Simulation summary

DFT-PBEsol run on otherwise hydrogen-saturated 2×1 silicon (001) surface, band of the Ge-Si stretch of SiH3 bonded to Ge (2 modes per cell) at the reacting site after the step Si2H6(g) → SiH3* + SiH3* (at neighbouring atoms of two dimers in one row (bare Ge and bare Ge)), slab model with a cell area of 2.4 nm² (remark: the product may have lower forms) finished: bond length averaged over the stretching bonds = 2.379 Å